Calculated properties

formula & space group & case & method & remark & result & experiment \\
\hline
MgBe$_{2}$Cl$_{6}$ & C222 & - & r2SCAN+rVV10 & - & E$_{f}$ -1.8 eV atom⁻¹ & - \\
Mo$_{3}$Te$_{4}$ & R$\bar{3}$ & - & r2SCAN+rVV10 & - & density ρ 7.40 g/cm3; energy above the convex hull of competing phases -29 meV per atom; atomization energy per atom 4.29 eV atom⁻¹; DOS at the Fermi level 0.37 per eV per atom & - \\
CsBeVO$_{4}$ & F$\bar{4}$3m & - & G0W0 with the Bethe-Salpeter equation (from r2SCAN) & - & energy of the lowest-lying direct excitonic state at the G₀W₀+BSE level 3.93 eV; theoretical E$_{b}$ of the optical-gap exciton 2.18 eV & - \\
Zr2PbC & P63/mmc & - & r2SCAN+rVV10 & - & photon-energy span of the hyperbolic band 0.00 eV; C* value in CIELAB colour space 4; L* value 77; a* (+ red, − green) -3; CIELAB b* 2; minimum principal-axis plasma energy ħω_p,min 3.07 eV & - \\
SrMg7P & I4mm & - & r2SCAN & - & density ρ 2.26 g/cm3; energy above the convex hull of competing phases 111 meV per atom; atomization energy per atom 2.14 eV atom⁻¹; DOS at the Fermi level 0.32 per eV per atom & - \\
Li$_{2}$WO$_{3}$(TeO$_{3}$) & R3 & - & r2SCAN+rVV10 & - & magnetic moment per atom 0.0 μB per atom & - \\
ZnIn2Se3S & Amm2 & - & optB86b-vdW & - & E$_{f}$ -0.6 eV atom⁻¹ & - \\
YCd$_{2}$AuSe$_{4}$ & P$\bar{3}$m1 & - & r2SCAN & - & density ρ 5.78 g/cm3; energy above the convex hull of competing phases 32 meV per atom; atomization energy per atom 3.53 eV atom⁻¹ & - \\
SrZn2O3 & Cmc21 & - & r2SCAN & - & CBM effective mass 0.33 m0 & - \\
K$_{2}$Na$_{3}$Au$_{5}$H$_{15}$ & Fmmm & - & HSE06 & - & theoretical bandgap energy 1.4 eV & - \\
BaMgNi$_{4}$P$_{4}$ & P4/mmm & - & r2SCAN & - & average volume per atom 16 Å3/atom & - \\
PbSb$_{2}$S$_{4}$ & R$\bar{3}$m & - & HSE06 & - & theoretical minimum direct band gap 1.13 eV & PbSb2S4 (zinkenite, F5_6 orthorhombic, Pnma): band gap = 1.38 eV (77 K, photoconductivity spectra) \\
BaTl2Se & P4/mmm & - & r2SCAN+rVV10, for the best-conducting or the mean polarisation & - & energy of the lowest-lying plasmon mode for the most conducting or the mean polarization 10.88 eV & - \\
MgZnSi2O6 & C2/c & - & r2SCAN & - & average volume per atom 10 Å3/atom & - \\
PdAuBi$_{2}$ & P$\bar{3}$m1 & - & linear response in PBEsol & - & electron-phonon coupling constant 0.52 & - \\
BaAl2O(BO3)2 & R32 & - & PBEsol & without LO-TO splitting & highest optical phonon frequency at Γ 1275 cm⁻¹ & - \\
ZrNiBi & F-43m & - & r2SCAN & - & density ρ 9.81 g/cm3; energy above the convex hull of competing phases 87 meV per atom; atomization energy per atom 4.58 eV atom⁻¹; DOS at the Fermi level 0.65 per eV per atom & - \\
CsInS$_{2}$ & C2/c & - & r2SCAN+rVV10 & - & maximum zone-center phonon frequency without the nonanalytic correction 350 cm⁻¹; frequency of the most intense Raman mode in the 120–400 cm⁻¹ range 293 cm⁻¹; dS/dΩ of the strongest Raman line within 120–400 cm⁻¹ 368.3 10⁻⁹ per cm and steradian; combined scattering efficiency of all Raman peaks from 120 to 400 cm⁻¹ (longitudinal optical phonons omitted) 1031.6 10⁻⁹ per cm and steradian; integrated intensity of the strongest Raman peak between 120 and 400 cm⁻¹ relative to the whole spectrum 27 % & - \\
YOCl & R-3m & - & r2SCAN & - & maximum zone-center phonon frequency without the nonanalytic correction 515 cm⁻¹; frequency of the most intense Raman mode in the 120–400 cm⁻¹ range 164 cm⁻¹; dS/dΩ of the strongest Raman line within 120–400 cm⁻¹ 145.4 10⁻⁹ per cm and steradian; combined scattering efficiency of all Raman peaks from 120 to 400 cm⁻¹ (longitudinal optical phonons omitted) 193.5 10⁻⁹ per cm and steradian; integrated intensity of the strongest Raman peak between 120 and 400 cm⁻¹ relative to the whole spectrum 45 % & - \\
CsLuSn$_{2}$O$_{6}$ & Cmcm & - & HSE06 & - & theoretical bandgap energy 4.4 eV & - \\
InAlSb$_{2}$ & R3m & start: r²SCAN & derived from G₀W₀@r2SCAN & - & theoretical absolute difference between the G0W0 band gap and 0.95 eV 0.35 eV & - \\
LiPdSb & F-43m & - & linear response in PBEsol & - & electron-phonon coupling constant 0.53 & - \\
Na2SiP2 & Ibam & temperature: 300 & Boltzmann equation in PET-MAD, on a structure that the potential relaxed and DFT didn't & - & wave-like tunneling fraction of κ$_{L}$ at 300 K from the Boltzmann transport equation with a machine learning potential 12 %; 4ph share of the total scattering rate of heat-carrying phonons at 300 K (phonon BTE with an ML potential) 15 %; κ-weighted median phonon MFP (MLIP, BTE, 300 K) 5.1 nm & - \\
Y$_{2}$CuAl & Fm$\bar{3}$m & - & r2SCAN, from the optical spectrum & - & free-carrier plasma energy 3.07 eV & - \\